Calculated properties

At the PBE level, HfNbCrN3 [P3m1] shows a net spin moment of 0.38 μ_B/atom.

At the PBEsol level, tetragonal TiAlN2 [#123] shows a volume of 8.9 Å³ per atom.

According to PBEsol, monoclinic GeSi2 [#8] has a shortest Ge–neighbor distance in the first coordination shell of 2.391 Å and a maximum first-shell bond length around germanium of 2.445 Å.

At the PET-OMat-S (machine-learned potential) level, tetragonal Fe2MnNi2 [#107] shows a volume of 11.3 Å³ per atom.

According to LAK, rhombohedral ZrTi6N7 [#166] (+1.5% uniaxial strain along [1-100]) has a volume of 10.2 Å³ per atom.

According to optB88-vdW, tetragonal CuSn3O4 [#99] has a theoretical bandgap of 0.00 eV.

According to PBE, tetragonal Ni6GaAl [#123] (+3% biaxial strain in the (001) plane) has a theoretical bandgap of 0.00 eV.

According to MACE-MPA-0 (machine-learned potential), rhombohedral HfZr2TiO8 [#166] has a volume of 10.8 Å³ per atom.

According to CHGNet 0.3.0 (machine-learned potential), cubic TiPtSi [#216] (+1% uniaxial strain along [001], other dimensions held) has a strain energy per atom of 0.781 meV/atom and a uniaxial stress (tension positive) of 1.749 GPa.

At the rev-vdW-DF2 level, monoclinic SnWSe4 [#10] shows a volume of 24.0 Å³ per atom.

At the LDA level, Si2GeSn [Cm] (-2.4% uniaxial strain along [100]) shows a density of states N(E) averaged over approximately EF ± 0.4 eV of 0.129 states/eV per atom, a strain energy per atom of 5.150 meV/atom and a uniaxial stress (tension positive) of -2.898 GPa.

At the SevenNet-l3i5 (machine-learned potential) level, monoclinic GeSe2O6 [#14] shows an E_f of -1.01 eV/atom.

According to r2SCAN, ThTi2O6 [C2/c] has a static dielectric constant κ of 34.0.

At the PET-OMat-S (machine-learned potential) level, VRuSi [P-62m] shows a C44 of 89.48 GPa.

At the HSE06@PBE level, a sheet of As4P3I3 (+1% biaxial strain in its plane) (remark: doubtful) shows an ionization potential (IP) of 5.63 eV.

At the rVV10 level, monoclinic Zr2SnMoTe8 [#10] (remark: not the ground state) shows a volume of 31.4 Å³ per atom.

According to PBE, trigonal PbHg5Se6 [#156] has a mass per unit volume of 7.200 g/cm^3, an average nearest-neighbor distance of 2.730 Å, an a-axis length of 4.450 Å, a lattice constant c of 22.65 Å and a mean bond length between the Hg site and its 4 nearest neighbours of 2.722 Å.

At the rev-vdW-DF2 level, a 2D slab of WV2MoO10 (+1% biaxial strain in its plane) shows an E_vac − E_CBM of 5.69 eV.

At the HSE06 level, trigonal Bi5PSe3Te3 [#156] (remark: doubtful: the step to a band edge, which was taken from another method's bands, may not hold here) shows a theoretical bandgap of 0.00 eV.

At the PBE level, tetragonal Sc2Co3As4 [#139] shows a net spin moment of 0.00 μ_B/atom.

According to SevenNet-0 (machine-learned potential), ScGa2Y3N6 [C2/m] has a VRH shear modulus G of 46.66 GPa, a Hill-averaged Young's modulus of 128.3 GPa, a ν_VRH of 0.375, a polycrystalline longitudinal elastic wave velocity vl of 6.326 km/s, a speed of sound (shear waves, polycrystal) of 2.829 km/s and a Debye temperature from elastic wave velocities of 407.2 K.

According to PBE0@PBE, a sheet of GaS has an E_vac − E_CBM of 3.21 eV.

According to r2SCAN, wurtzite GaP [#186] (+5.4% shear strain between [0001] and [11-20]) has a strain energy per atom of 8.607 meV/atom and a shear stress of 2.515 GPa.

According to PBE, Ga3AlN4 [P3m1] (-1.5% uniaxial strain along [0001]) (remark: without LO-TO splitting) has a highest optical phonon frequency at Γ of 753 1/cm.